* ScNbRuRh [F-43m]: r2SCAN meta-GGA plasma frequency 4.03 eV, Fermi-surface rms average of vF 3.62 ×10⁵ m/s, product of electrical resistivity ρ and carrier mean free path λ 11.6 ×10⁻¹⁶ Ω m²